Computed values

## KNaO (P3m1)
optB86b-vdW results
remark: doubtful: it includes the strain energy of another functional's geometry
mixing energy relative to Na₂O and K₂O in the P3̄m1 structure: -23.69 meV per atom